{"formula": "Al5P3Sb2", "sg": "R3m", "case": "-1.5% isotropic strain within the (10-10) plane", "xc": "PBEsol", "lowest optical phonon at the zone centre (negative if imaginary) [cm⁻¹]": 35.95}
{"formula": "MgCdZn2S4", "sg": "P-42m", "xc": "r2SCAN", "lowest optical phonon at the zone centre (negative if imaginary) [cm⁻¹]": 70.88, "mean lattice thermal conductivity at 300 K [W/(m K)]": 11.11, "lattice thermal conductivity across the c axis at 300 K [W/(m K)]": 11.49, "lattice thermal conductivity along the c axis at 300 K [W/(m K)]": 10.35, "mean lattice thermal conductivity at 300 K with a single isotope of each element [W/(m K)]": 11.62}